DFT results

MgLaPd(10-10) surface [P-62m], 13.2 Å thick film by HISS -> work function Φ 2.7 eV
Ti2Ru3Ni2Al3(1 1 0) surface [P4mm], 6.4 Å thick film by DFT (r2SCAN) -> work function Φ 4.7 eV
FeB-type TiB(1 1 0) surface, 5.4 Å thick film by MVS -> work function Φ 3.9 eV
YbAl3 [Pm-3m], (311) surface, 7.6 Å film by DFT (r2SCAN) -> work function Φ 3.5 eV
Ti4IrAu(1 0 1) surface [P4/mmm], 11.6 Å thick film by DFT (PBEsol) -> work function Φ 3.3 eV
V3Ru5(1 0 0) surface [Pbam], 7.8 Å thick film by vdW-DF-C09 -> work function Φ 4.0 eV
Ti2Au2C(11-20) surface [R-3m], 10.6 Å thick film by DFT (r2SCAN) -> work function Φ 3.9 eV
MgTi2C(11-20) surface [R-3m], 7.7 Å thick film by hybrid DFT (HSE06) -> work function Φ 3.4 eV
NbRu2Al(1 1 0) surface [P4/mmm], 4.4 Å thick film by DFT (PBEsol) -> work function Φ 4.7 eV
TiTaNbMo6(0 1 0) surface [Fmm2], 13.3 Å thick film by DFT (r2SCAN) -> work function Φ 4.6 eV
Zr2SSe2Te [Cm], freestanding sheet, layer number N = 1 by rev-vdW-DF2 (remark: doubtful) -> work function Φ 5.2 eV
Fe2Pd6Au [Fmmm], (010) surface, 11.4 Å film by hybrid DFT (HSE06) (remark: doubtful: the cells may be in different spin or electronic states, so their differences needn't come from the stated change) -> work function Φ 4.7 eV